Simulation summary

crystal; space group; system; theory; remark; result
Ba3Sb2O8; R-3m, No. 166; -; hybrid DFT (HSE06); -; calculated band gap 4.64 eV
Na16Pt7TiH16F64; C2/m, No. 12; -; DFT (r2SCAN); -; formation energy -2.21 eV per atom
titanium trisulfide; P21/m, No. 11; -; the study of doping limits (r²SCAN+rVV10, against HSE06's band edges); -; "n-type doping limit below the conduction-band bottom -0.94 eV; p-type doping limit above the valence-band top -0.74 eV"
Ba3Y2O6; I4/mmm, No. 139; carriers: electrons; HSE06 with spin-orbit coupling where it matters, over all directions; -; mean electron effective mass 1.28 electron masses
hexagonal cesium cadmium bromide; -; (10-10) surface, sites: 1; the study of adsorption in the RPA (on RPBE's orbitals and r²SCAN+rVV10's structures); -; adsorption energy of H2O in the RPA -0.39 eV
Mg4Al3Cr4AsS16; P2/m, No. 10; -; DFT (r2SCAN); -; "density 3.02 g/cm³; energy above competing phases 24 meV/atom; cohesive energy 4.12 eV/atom"
Zn2Si2AsP3; C2, No. 5; -; derived from HSE06, and from the study of doping limits (r²SCAN, against HSE06's band edges); -; span between the two doping limits 1.87 eV
lithium oxide; Fm-3m, No. 225; (110) surface; DFT (r2SCAN); on (110), C next to Li, H to O; "barrier to splitting gaseous CH4 in r2SCAN 0.787 eV; barrier to splitting adsorbed CH4 in r2SCAN 0.91 eV; transition-state energy for splitting CH4 in r2SCAN 0.79 eV; energy of CH4's fragments side by side in r2SCAN 0.75 eV"
L12 TaRh3; -; (100) surface, slab: large; DFT (r2SCAN); -; "adsorption energy of H2O by r2SCAN -0.91 eV; adsorption energy of NH3 by r2SCAN -1.26 eV; adsorption energy of H2O less that of NH3 by r2SCAN 0.349 eV"
HfZr2N3; Immm, No. 71; -; DFT (r2SCAN); -; volume 11.9 Å³ per atom
Hf3Zn3N; Fd-3m, No. 227; -; DFT (PBEsol); -; bulk modulus 152 GPa
titanium arsenide; P63/mmc, No. 194; Si(i); DFT (r2SCAN); with a doubt in its output; binding energy of one added Si atom -2.79 eV